nickeline (nickel monoarsenide), +1.5% uniaxial strain along [11-20]
functional: LDA
density of electronic states g(E) within roughly 0.2 eV on either side of the Fermi level: 0.578 states/eV per atom
E<sub>strained</sub> − E<sub>unstrained</sub>: 0.979 meV per atom
uniaxial stress (tension positive): 1.629 GPa